First-principles data

Hg2As3P (Pc) by HISS -> mixing enthalpy with respect to Pna21 HgP2 and Pna21 HgAs2 19.43 meV/atom
ordered HgAs1.25P0.75 (P1) by HISS -> mixing enthalpy with respect to Pna21 HgP2 and Pna21 HgAs2 24.36 meV/atom